DFT results

transition-state theory on HSE06-D3(BJ)//r²SCAN+rVV10 predicts that the ligand transfer F* + Zn(C2H5)2 → C2H5* + ZnF(C2H5), which hands C2H5 to a top Hf atom (originally bonded to 6 F) on (100)-oriented HfF4 surface (surface unit cell of 1.52 nm²) (remark: r2SCAN+rVV10 missed its lab check on barriers; a higher saddle may lie on the way; the barrier may be largely the molecule's release from another site; the products lie above the transition state) has a log10 of the kinetic constant in s⁻¹ for the adsorbed molecule passing over the barrier at 150 °C of 10.0, a log10 of the kinetic constant in s⁻¹ for the adsorbed molecule passing over the barrier at 250 °C of 10.4 and a log10 of the kinetic constant in s⁻¹ for the adsorbed molecule passing over the barrier at 350 °C of 10.6.
LAK on r²SCAN geometries predicts that an In atom (bonded to 6 O; 3.59 Å from the defect) at an O vacancy holding one H (charge +1; as H on metal; the missing O was bonded to 4 In; nearest metals In at 1.9 Å, In at 2.2 Å, In at 2.2 Å, In at 2.7 Å and In at 3.4 Å) in In2O3 in the amorphous phase (remark: such values missed their lab check, which had only other elements; a learned potential made the glass; the sign means little, as η is near 1) has a ¹¹⁵In quadrupolar coupling constant C_Q of 127 MHz.